{"compound": "elementary step CCH2CHC* + O* → CCHCHC* + OH* on Rh(211)", "method": "rev-vdW-DF2", "remark": "this method missed its lab check", "activation barrier with respect to the separately adsorbed reactants [eV]": 0.89}
{"compound": "bare tungsten(110)", "system": "reaction [C3H9O3Si]* + HfCp(NMe2)3 → NMe2* + [C3H9O3Si]Hf(C5H5)(NMe2)2* (HfCp(NMe2)3 = (cyclopentadienyl)tris(dimethylamido)hafnium) at a full inhibitor layer of trimethoxy(phenyl)silane (bound by SiPh(OMe)3 → SiC9H13O3* + ½ H2; 1.3 per nm²), 1.48 nm² supercell, gas pressure 10 Pa", "method": "transition-state theory on r²SCAN+rVV10", "remark": "not checked against measurements; a product has no bond to the surface, and might desorb; other bonds change too; with estimated vibrations", "log10 of the site-normalized net reaction rate in s⁻¹ at 150 °C, with competing channels neglected": -21.0, "log10 of the site-normalized net reaction rate in s⁻¹ at 250 °C, with competing channels neglected": -18.4, "log10 of the site-normalized net reaction rate in s⁻¹ at 350 °C, with competing channels neglected": -16.5}
{"compound": "β-N4Si3", "system": "C interstitial defect, defect charge 0, total spin 1, approximate point group Cs", "method": "PBEsol on HSE06 geometries", "remark": "such values missed their lab check; not corrected for spin contamination; values under 150 MHz may be the supercell's", "spin-spin dipolar zero-field splitting parameter D [MHz]": 33670, "magnitude of the zero-field splitting parameter E (spin-spin contribution only) [MHz]": 86}
{"compound": "aqueous-phase conversion of [RuO3(OH)(H2O)]⁻ to [RuO3(OH)2]²⁻ with release of H⁺", "method": "PBE0-D3(BJ)/SMD//B3LYP-D4 with 12 explicit outer waters", "remark": "the same calculation in ωB97M-V/SMD missed its lab check; the method's mean absolute error on like measurements is 2.2 log units", "dissociation constant (pKa, 25 °C)": 6.8}
{"compound": "RuCp2 adsorbed on bare Si(100), with buckled dimers (p(2×2))", "system": "molecular adsorbate, areal density 0.85 nm⁻²", "method": "CCSD(T)-corrected RPA+rSE//r²SCAN+rVV10", "remark": "not checked against measurements; partly dissociated, with a bond stretched by over 18%", "adsorbate binding energy E_b (more negative = stronger binding) [eV]": -2.28}
{"compound": "amorphous Al2O3 with 7.2 OH per nm²", "system": "surface Al atom (bonded to 4 O, and to F of the adsorbate; 1.4 Å below the adsorbate-free surface's top heavy atom) beside reacted MoF6 (split into F5MoO (with O from the slab, with no bond to the surface) and F (on Al)), coverage 0.90 per nm²", "method": "r²SCAN ΔSCF on r²SCAN+rVV10 geometries", "remark": "its lab check passed, but had no case like this; one small patch, and a learned potential made the glass; the surface is metastable, as it has a lower form; includes a rearrangement of the slab; other products may be lower", "Al 2p3/2 chemical shift referenced to the substrate's own Al 2p3/2 line [eV]": 0.37, "Al 2p3/2 XPS shift due to initial-state effects, measured from the substrate's own peak [eV]": -0.11, "Al 2p3/2 core-level shift from the substrate line (final-state part only) [eV]": 0.48}
{"compound": "reaction Ru(EtCp)2* + O* → Ru(cyclo[C(CH2CH2)CHCHCHCH])(EtCp)* + OH* on Ru(10-11)", "method": "RPBE//rev-vdW-DF2", "remark": "this method puts whole depositions too far uphill", "reaction energy for separately adsorbed reactants and products [eV]": -0.91}
{"compound": "SiH3Cl adsorbed on Si-terminated NbSi2(10-12)", "method": "r²SCAN+rVV10//rev-vdW-DF2", "remark": "the same calculation in rev-vdW-DF2 missed its lab check; some starts fell apart, so it may be short-lived", "adsorption energy ΔE_ads (exothermic negative) [eV]": -1.03, "formation energy relative to SiH4(g), HCl(g) and H2(g) [eV]": -1.82}
{"compound": "isolated slab with 8 metal-atom layers built from bulk ferroelectric Pca21 ZrO2 in the (011) orientation", "system": "c-axis polarization, per 38 Å² cell: 2 extra F⁻ on the positive side, 2 F in place of O on the negative side", "method": "HSE06 on r²SCAN+rVV10 geometries", "remark": "this method missed its lab check; it may have no barrier to the lower form; only metastable; the k-mesh can miss a band edge", "ionisation energy I from bulk E_v at the surface with positive bound charge [eV]": 6.96, "IP (bulk VBM, P⁻ surface) [eV]": 6.60}
{"compound": "(110) facet of MgF2", "system": "reaction Mg(HCOO)* + F* → Mg vacancy + MgF(HCOO)(g) at a top Mg atom (originally bonded to 5 F), simulation cell with a 1.58 nm² cross-section parallel to the surface", "method": "HSE06-D3(BJ)//r²SCAN+rVV10", "remark": "not checked against measurements", "desorption energy of the volatile etch product [eV]": 5.87}
{"compound": "neutral C atom interacting with a neutral P atom in vacuum", "system": "lowest state found, referenced to the free atoms", "method": "scalar-relativistic Hartree-Fock", "remark": "not checked against measurements", "interaction potential at an internuclear distance of 0.07 Å [eV]": 11630.2, "interaction potential at an internuclear distance of 0.1 Å [eV]": 6900.3, "interaction potential at an internuclear distance of 0.125 Å [eV]": 4852.9, "interaction potential at an internuclear distance of 0.15 Å [eV]": 3593.9, "interaction potential at an internuclear distance of 0.2 Å [eV]": 2189.4, "interaction potential at an internuclear distance of 0.25 Å [eV]": 1438.7}
{"compound": "gas-phase dissociation RhCp(CO)(NCMe)⁻ (rearranged) → Rh(CO)(NCMe) + Cp⁻", "system": "NCMe: acetonitrile", "method": "ωB97M-V//ωB97X-D3(BJ)", "remark": "not checked against measurements", "dissociation energy at 0 K [eV]": 1.64}
{"compound": "gas-phase bond fission of CuI2 yielding CuI + I", "method": "r²SCAN-D4//ωB97X-D3(BJ)", "remark": "not checked against measurements; the double hybrid and the other functionals disagree", "bond cleavage energy at 0 K [eV]": 2.35}
{"compound": "amorphous InGaZnO4", "system": "O atom (bonded to 3 In and 1 Zn; 2.76 Å from the defect) at an O vacancy (charge +2; the missing O was bonded to 1 In and 2 Zn; nearest metals In at 2.2 Å, Zn at 2.4 Å, Zn at 2.5 Å, Ga at 2.7 Å and Ga at 2.8 Å)", "method": "r2SCAN", "remark": "not checked against measurements; a learned potential made the glass; without the cell's charged background, about 0.2 eV higher per unit of positive charge; with the core hole its sign may differ", "O 1s binding energy shift in the initial-state approximation, relative to the O mean in the pristine film [eV]": 0.12, "defect-induced initial-state shift in the O 1s binding energy of the same atom [eV]": 0.44}
{"compound": "bare Cu2O(111) surface", "system": "ordered monolayer of the thiol C6HF5S (R-SH → RS* + H*, R = pentafluorophenyl, H* on a surface anion), molecules packed at 2.15 per nm², 2 to a cell", "method": "r²SCAN+rVV10 on rev-vdW-DF2 geometries", "remark": "this kind of calculation missed its lab check; such changes were mostly too negative; a non-stoichiometric surface may be more stable; includes a rearrangement of the surface", "WF shift vs. uncoated substrate (flat-band vacuum-level step) [eV]": -0.07}
{"compound": "transition state of the gas-phase reaction MoO2Br2 + B(OH)(OSiH3)2 → MoO(OB(OSiH3)2)(OH)Br2", "system": "singlet path; second reactant: a molecular model of boron's hydroxyl; surface modeled: silica", "method": "ωB97X-D3(BJ)", "breaking H–O bond length [Å]": 1.31, "Mayer bond order of the breaking H–O bond": 0.29, "length of the forming Mo–O bond [Å]": 2.21, "Mayer bond order (MBO) of the Mo–O bond being formed": 0.38, "length of the forming H–O bond [Å]": 1.14, "Mayer bond order (MBO) of the H–O bond being formed": 0.60}
{"compound": "the gas-phase dissociative electron attachment e⁻ + SnCl3(NHtBu) → SnCl2(NHtBu) + Cl⁻", "method": "r²SCAN-D4//ωB97X-D3(BJ)", "remark": "not checked against measurements", "0 K thermochemical limit for the reaction [eV]": -0.15}
{"compound": "amorphous ternary oxide containing gallium and zinc in a mole ratio of 1 to 1", "system": "O atom (bonded to 4 Zn; 2.92 Å from the defect) at an O vacancy holding one H (charge +1; as H on metal; the missing O was bonded to 2 Ga and 2 Zn; nearest metals Zn at 1.6 Å, Zn at 1.9 Å, Ga at 3.1 Å, Zn at 3.1 Å and Ga at 3.2 Å)", "method": "LAK on r²SCAN geometries", "remark": "such values missed their lab check; a learned potential made the glass; includes a lasting rearrangement of the glass", "¹⁷O C_Q [MHz]": 1.76}
{"compound": "amorphous In-Ga-Zn oxide (In:Ga:Zn = 1:3:6)", "system": "Ga atom (bonded to 4 O; to 5 O without the defect; 2.60 Å from the defect) at an O vacancy (charge 0; the missing O was bonded to 1 Ga and 3 Zn; nearest metals Zn at 1.5 Å, Zn at 1.6 Å, Zn at 1.9 Å, Ga at 2.6 Å and Zn at 3.1 Å)", "method": "r2SCAN", "remark": "not checked against measurements; a learned potential made the glass; includes a lasting rearrangement of the glass; with the core hole its sign may differ", "Ga 1s binding energy shift in the initial-state approximation, relative to the Ga mean in the pristine film [eV]": 0.38, "defect-induced initial-state shift in the Ga 1s binding energy of the same atom [eV]": 0.14}
{"compound": "zinc-blende Si0.5Ge0.5", "system": "O–F defect pair (O_i–F_i), an ordered alloy, charge -1, Cs symmetry, local vibrational mode: the 3rd highest of 7 found about its light atoms, mainly a stretch of Si-F", "method": "r2SCAN", "remark": "the defect has a further local mode, which wasn't calculated", "harmonic wavenumber shift Δν on substituting ¹⁸O for ¹⁶O at the defect's oxygen site [1/cm]": -0.9, "change in harmonic wavenumber when one silicon-28 atom 1.63 Å from the defect's oxygen is replaced by silicon-30 [1/cm]": -4.5}
{"compound": "Si dangling bond with one Ge, one O and one Si neighbour near the interface of HfO2/SiO2 on (001)-oriented Si0.5Ge0.5 strained to Si", "system": "0.7 Å into the Si0.5Ge0.5 from interface 1, the upper (001) face of Si0.5Ge0.5 against SiO2, total charge 0, reaction: Si• + H2O → Si-OH + H", "method": "r²SCAN+rVV10 + transition-state theory with a kT/h prefactor", "remark": "one path at one site in one model; the released atom ends up bonded, not free; not checked against measurements", "log10(k_forward [s⁻¹]), ZPE included, at 125 °C": -11.6, "log10(k_forward [s⁻¹]), ZPE included, at 400 °C": -1.4}
{"compound": "Ta at the Σ5 (310)[001] symmetric tilt grain boundary in fcc Cu", "system": "substituting for Cu 2.1 Å from the boundary plane, one solute atom per 0.81 nm²", "method": "r2SCAN", "remark": "this method missed its lab check", "ΔE_seg (bulk Cu substitutional reference, negative = exothermic segregation) [eV]": -0.36}
{"compound": "α-cristobalite SiO2(101) surface with 4.9 Si-CH3 groups per nm²", "system": "surface Si atom (bonded to 3 O, and to O of the adsorbate; 2.3 Å below the adsorbate-free surface's top heavy atom) beside reacted O3 (turned into CH3O3 (with CH3 from the slab, on Si)), surface coverage 0.61 nm⁻²", "method": "r²SCAN+rVV10", "remark": "other products may be lower", "minimum Si–O bond length [Å]": 1.60, "d_max(Si–O) [Å]": 1.61, "bond length between surface Si and adsorbate O [Å]": 1.67}
{"compound": "elementary step *Al(acac)Cl2 → *AlCl2 + *acac on IrAl(110) (Al/Ir-terminated)", "system": "acac: acetylacetonate", "method": "RPBE//rev-vdW-DF2", "remark": "the reactant is unbound in this method, so this means little", "intrinsic activation energy of the surface step, from the adsorbed reactant [eV]": 0.40}